DFT results

ScB12 in I-42m by r²SCAN -> calculated band gap 0.00 eV [experiment: ScB12 (phase not stated): band gap 0 eV (a metal, no gap)]
ScSbSe3 in I4/m by r2SCAN+rVV10 -> formation energy -1.07 eV per atom
Sr2OCl2 in Ibam by HSE -> calculated least direct gap 5.01 eV
La2CuSbSe4S in Pnma by r2SCAN+rVV10 -> net magnetic moment 0.00 μB per atom
In2SnTe3 in Immm by r²SCAN -> net magnetic moment 0.00 μB per atom
Li2SiN4S in I-4 by HSE -> calculated band gap 5.02 eV
WTe2 in R3m by HSE06+D3 -> net magnetic moment 0.00 μB per atom
Re2BeB3 in P3m1 by time-dependent r2SCAN -> main peak of electron energy loss by TDDFT 26.3 eV